the dissociation of adsorbed N2O into N2* and O* on Ru(0001) bearing 2.9 trimethylenemethane per nm² (1.02 nm² cell, tmm: trimethylenemethane) was studied in rev-vdW-DF2 (remark: the saddle has no imaginary mode on a rigid slab; the saddle is mainly another motion than the bond's breaking), where its N-O distance in the transition state (breaking bond) equals 1.40 Å, its net Bader charge on the adsorbate in the transition state equals -1.05 e and its zero-point correction to the forward barrier equals -0.03 eV. Within rev-vdW-DF2, N2O* → N2* + O* on Rh(111) precovered with 3.0 PF3/nm² (supercell area of 1.01 nm²) is found to have a N-O distance in the transition state (breaking bond) of 1.43 Å, a magnitude of the transition state's imaginary frequency (rigid slab) of 199 cm-1, a net Bader charge on the adsorbate in the transition state of -0.69 e and a zero-point correction to the forward barrier of -0.08 eV.